Calculated properties

PET-MAD-S 1.6 (machine-learned potential) run on RaTiO3 (Pm-3m) finished: longitudinal speed of sound in a polycrystal = 5.964 km/s, transverse speed of sound in a polycrystal = 3.559 km/s, elastic Debye temperature = 494.5 K
r²SCAN run on Ca4SiGe (R-3m) finished: bulk modulus = 39 GPa